Computed values

We ran RPBE on a single Ru adatom on the Co_0.75Cr_0.25 top layer of Co(0001) (remark: functionals disagree on its spin; the added element's arrangement is assumed) and found that its d$_{TS}$(ad–Co), shortest, lowest-barrier hop is 2.32 angstrom, its Δz from the clean surface's topmost atom, at the saddle point of the hop with the lowest activation energy is 1.64 angstrom, its QTAIM (Bader) charge at the saddle point of the lowest-barrier hop is -0.24 e and its unsigned Hirshfeld spin moment of the adatom in the transition state for the easiest hop is 1.75 Bohr magnetons.